Calculated properties

At the PBEsol on r2SCAN geometries level, the antiphase boundary on (110) in cubic NiAl (nickel monoaluminide) (#221) (displacement vector 1/2[1-11], after lateral sliding from the ideal structure, 2% in-plane biaxial tensile strain) (remark: the same calculation in r2SCAN missed its lab check) shows a fault energy per unit area of 505 mJ/m². According to LAK on r2SCAN geometries, an O atom (neighbours Zn at 1.87 Å (which has 4 O), In at 2.04 Å (5 O), In at 2.10 Å (4 O); 2.84 Å from the defect) at interstitial H (charge -1; as H on metal; nearest metals In at 1.7 Å, Ga at 2.8 Å, Ga at 3.5 Å and Zn at 3.7 Å) in low-density a-InGaZnO4 (ρ = 4.75 g/cm³) (remark: such values missed their lab check; a learned potential made the glass; usually not the lowest form at this charge) has a ¹⁷O NMR quadrupolar coupling parameter C_Q of 3.88 MHz and an electric field gradient asymmetry parameter of 0.22. According to DD-RSH-CAM, an As substitutional on Sc (As_Sc) in bixbyite scandium(III) oxide (Wyckoff 8a site, 6-fold coordinated by O, mean neighbour distance 2.12 Å) (remark: a further charge may be stable) has a max. stable charge state q of 2 e and a lowest value of q among the stable charge states of 0.00 e. At the rev-vdW-DF2 level, the reaction SiHF2* → SiHF* + F* on Si-terminated hexagonal MoSi2(10-11) shows a stretched Si-F bond length in the TS geometry (bond breaking) of 1.71 Å, a magnitude of the TS imaginary frequency with the slab atoms held fixed of 30 cm-1, a total net Bader charge of the adsorbed species in the TS geometry of -0.33 e and a zero-point energy correction to the forward activation energy of 0.01 eV.